Simulation summary

monoclinic KTl2InBr4 (P2/m, monoclinic)
functional: HSE06
calculated band gap: 2.5 eV

α-SnSe
functional: r²SCAN+rVV10
longest distance from Se to its first shell of neighbours: 2.772 Å

tetragonal Ga2At3 (I4_1/amd, tetragonal), -0.75% biaxial strain parallel to (110)
functional: LDA
volume: 34 Å³ per atom

tetragonal V2RhSi2 (P4/mbm, tetragonal), lattice fixed to that of Ti2RhSi2
functional: OFR2
density of states within about 0.2 eV of the Fermi level: 0.629 states/eV per atom
spin polarisation near the Fermi level: 46.76 %
largest spin moment on one atom: 1.228 μB

rhombohedral CdGaSbS (R3m, rhombohedral), -1.6% biaxial strain parallel to (11-20)
functional: HSE06
strain normal to the (11-20) plane: 1.108 %

tetragonal VMnRu2 (P4/mmm, tetragonal)
functional: r2SCAN
volume: 13 Å³ per atom

rhombohedral Sc2N (R-3m, rhombohedral)
functional: HSE06
calculated band gap: 0.0 eV

rhombohedral Ba2BiTaO6, pressure: 10 GPa
functional: r2SCAN
lattice constant a: 5.987 Å
lattice constant c: 14.30 Å
density: 8.535 g/cm³
mean distance to the nearest neighbour: 2.137 Å
shortest distance from Ta to its first shell of neighbours: 1.970 Å
longest distance from Ta to its first shell of neighbours: 1.970 Å

orthorhombic Sn3SeS (Cmcm, orthorhombic)
functional: HSE06
formation energy: -0.1 eV per atom

orthorhombic Mg2HgZnTeSe3 (Pmm2, orthorhombic)
functional: PBEsol
formation energy: -0.7 eV per atom

monoclinic In2AlGaNAs3 (Cm, monoclinic)
functional: B3PW91
calculated smallest direct gap: 0.952 eV

corundum V2O3 (R-3c), +2% biaxial strain in the (11-20) plane
functional: PBEsol
density of states within about 0.2 eV of the Fermi level: 0.321 states/eV per atom
spin polarisation near the Fermi level: 8.85 %
largest spin moment on one atom: 0.874 μB
energy relative to the unstrained cell: 9.705 meV/atom
mean in-plane stress, positive in tension: 8.149 GPa
experiment: unstrained V2O3 (R-3c): ordered moment 1.2 μB (for V)

cubic V (Im-3m, cubic)
functional: PBEsol
bulk modulus: 198 GPa
experiment: bulk modulus 155 GPa (bcc)

tetragonal MgHg4Se4Te (I-4m2, tetragonal), +2.4% biaxial strain parallel to (001)
functional: PBEsol
energy relative to the unstrained cell: 3.942 meV/atom
mean in-plane stress, positive in tension: 0.884 GPa

hexagonal Ni3ZnSi2 (P6/mmm, hexagonal)
functional: r2SCAN
formation energy: -0.4 eV per atom

cubic PdAlSn (F-43m, cubic)
functional: MS-B86bl
formation energy: -0.6 eV per atom

tetragonal Hf2MoIn (P4/mmm, tetragonal), pressure: 6 GPa
functional: r²SCAN-L
density of states within about 0.2 eV of the Fermi level: 0.531 states/eV per atom
mean Fermi velocity: 4.342 10⁵ m/s

WGe (P213), -4.5% uniaxial strain along [111]
functional: PBEsol
volume: 15 Å³ per atom

Rb2HfCl4Br2 (I4/mmm)
functional: PBEsol
volume: 30 Å³ per atom

tetragonal Ga4AsP2Sb (I-4, tetragonal)
functional: PBEsol
remark: doubtful
mean electronic relative permittivity: 13.46
long-wavelength refractive index (mean over directions): 3.669

rhombohedral PtNi2Ge4 (R-3m, rhombohedral)
functional: PBEsol
remark: without LO-TO splitting
highest zone-center phonon: 260 cm⁻¹

orthorhombic YSc2GaN4 (Cmmm, orthorhombic), -1.6% biaxial strain parallel to (001)
functional: r2SCAN
longest distance from Ga to its first shell of neighbours: 2.249 Å
strain normal to the (001) plane: 0.948 %

tetragonal LiBaOH (P4/nmm, tetragonal)
functional: LDA
calculated band gap: 2.1 eV

tetragonal TiNi2Ga (P4/mmm, tetragonal)
functional: r2SCAN
density: 7.664 g/cm³
mean distance to the nearest neighbour: 2.544 Å
lattice constant a: 3.020 Å
lattice constant c: 5.581 Å
mean distance from the Ti site to its 12 nearest neighbours: 2.660 Å

Mg2Cd3S4Se (R3m), +1.5% biaxial strain in the (10-10) plane, other dimensions held
functional: DSH
calculated smallest direct gap: 2.608 eV

rock salt PbTe, [110] axis strained by +2.25%, remaining dimensions unchanged
functional: HSE06
calculated band gap: 1.1 eV
experiment: unstrained PbTe (rock salt, Fm-3m): band gap 0.31 eV (300 K)

hexagonal Ti2RhPtZn2 (P-6m2, hexagonal)
functional: PET-OMat-S (machine-learned potential)
bulk modulus: 151 GPa

monoclinic CaYLiS3 (C2/m, monoclinic)
functional: HSE06
remark: without LO-TO splitting
highest zone-center phonon: 410 cm⁻¹

triclinic AgAlSnTe3S (P1, triclinic)
functional: r2SCAN
remark: doubtful
electron effective mass: 0.49 electron masses

rhombohedral ordered Sn0.1Si0.4Ge0.5 (R3m, rhombohedral)
functional: r2SCAN
volume: 23 Å³ per atom

Al5BN6 (P31m), +1% uniaxial strain along [0001]
functional: r2SCAN
energy relative to the unstrained cell: 1.057 meV/atom
uniaxial stress, positive in tension: 3.824 GPa

monoclinic Ag2GeS3 (Cc, monoclinic)
functional: PBEsol
shear modulus (Hill average): 16.64 GPa
Young's modulus (Hill average): 45.81 GPa
Poisson's ratio (Hill average): 0.377
longitudinal speed of sound in a polycrystal: 4.124 km/s
transverse speed of sound in a polycrystal: 1.834 km/s